Computed values

We ran LDA on rhombohedral AsS₃Tl₃ (No. 160) (-2% equibiaxial strain in (112̄0)) and found that its average electron effective mass is 0.57 m0.